Computed values

PbHgMgSiP4 (I-4, no. 82) by WC (remark: doubtful: it includes the strain energy of another functional's geometry) → mixing energy relative to MgHgSi2P4 and MgHgPb2P4 in the I-4 structure 2.424 meV/atom